Within DFT (r2SCAN), a substitutional C impurity at the Al site in alpha-Al₂O₃ (q = +3, point group C1, approximately C3) is found to have an interatomic distance d_C–O from the defect C, averaged over 3 adjacent O atoms of 1.298 Å and a total spin magnetic moment of 2 μ_B.